Compound; Space group; System; Method; d_min(Sc–N), q = +2 [Å]; Displacement of Sc from the lattice site in charge state +2 [Å]; d_min(Sc–N), q = 0 [Å]; Displacement of Sc from the lattice site in charge state 0 [Å]; d_min(Sc–N), q = -1 [Å]; Displacement of Sc from the lattice site in charge state -1 [Å]
monoclinic Al7BN8; Cm; scandium at the aluminum position (Sc_{Al}), ordered alloy, Wyckoff position 4b, coordinated by 4 N at an average distance of 1.90 Å; r²SCAN; 2.01; 0.61; 2.01; 0.09; 2.07; 0.16